Computed values

When hexagonal La (0001) on hcp Er (0001) is calculated with r²SCAN+rVV10, the work of separation is 1.99 J/m2, the shortest interfacial contact distance is 3.22 angstrom and the contact potential across the interface is -0.0249 eV.